r2SCAN+rVV10 run on F-modified α-quartz SiO2(0001) with F in place of 6.3 OH per nm², on a surface of 9.7 geminal silanols per nm², removal of one surface atom as SiF4(g), lateral cell area of 1.44 nm² (remark: not checked against measurements; an upper bound) finished: removal energy (at the easiest site found, with any ligands taken from the surface) = 3.37 eV